Simulation summary

According to hybrid DFT (HSE06), Pd on the Si site in low quartz (SiO2) (total spin moment of 1 μB in the -1 charge state and 0 μB in the -2 charge state, with a metastable structure in the -2 charge state) (remark: a lower state was found) has a configuration coordinate displacement ΔQ for the -1/-2 transition of 8.66 amu^½ Å and a largest single-atom relaxation between charge states -1 and -2 of 0.97 Å.
According to hybrid DFT (HSE06), interstitial H near the interface of HfO2/SiO2 on Si(110) (2.7 Å into the amorphous SiO2 from interface 3, the second interface of SiO2 with HfO2, bonded to 1 O at charge +1, bonded to 2 Hf at charge -1) (remark: one site in one model; its depth differs with its charge; this method missed its lab check; includes rebonding) has a configuration coordinate displacement ΔQ for the +1/-1 transition of 13.2 amu^½ Å.
At the hybrid DFT (HSE06) level, a trivalent silicon defect bonded to three oxygen atoms near the SiO2/Si(001) interface in model 2 (within non-crystalline SiO2, 2.6 Å from interface no. 1) (remark: one site in one model; its depth differs with its charge; this method missed its lab check; includes rebonding) shows a configuration coordinate displacement ΔQ for the +1/0 transition of 10.2 amu^½ Å.
According to HISS, Ir on the Al site in sapphire (Al2O3) (net spin moment: 1 μB for charge -1, 2 μB for charge -2) (remark: one charge is never the lowest (negative U); the spin is unsure) has a configuration coordinate displacement ΔQ for the -1/-2 transition of 3.00 amu^½ Å and a largest single-atom relaxation between charge states -1 and -2 of 0.17 Å.